First-principles data

## silanol-terminated SiO2 (α-cristobalite, (101) face) with 4.9 single ≡Si–OH sites per nm², C atom (in a molecule with no bond to the surface; bonded to 2 C; one of 2 alike) of intact adsorbed 3-hexyne, coverage 0.61 per nm²
HSE06 ΔSCF on r2SCAN+rVV10 geometries results
remark: its lab check passed, but had no case like this
C 1s XPS binding energy referred to the vacuum level of the surface before adsorption and calibrated to a single measured peak: 290.03 eV

## O-precovered Ru(0001) (0.25 ML, hcp sites, 2×2), C atom (bonded to H and 2 C; one of 5 alike) of intact adsorbed aniline, coverage 0.99 per nm²
PBEsol ΔSCF on r2SCAN+rVV10 geometries results
remark: its lab check passed, but had no case like this
C 1s binding energy (referenced to the Fermi level, calibrated to one measured line): 284.32 eV

## hydroxylated (001) surface of monoclinic HfO2 with 7.6 bridging OH groups per nm², C atom (in C6H16HfN2; bonded to 3 H and C; one of 2 alike) of the adsorbed product of the step O-H* + O-Hf(NEtMe)3* → (O)2Hf(NEtMe)2* + HNEtMe (earlier: Hf(NEtMe)4 binds at O-H and loses NEtMe as HNEtMe), coverage 0.95 per nm²
HSE06 ΔSCF on r2SCAN+rVV10 geometries results
remark: its lab check passed, but had no case like this; the product may have lower forms
C 1s XPS binding energy referred to the vacuum level of the surface before adsorption and calibrated to a single measured peak: 289.58 eV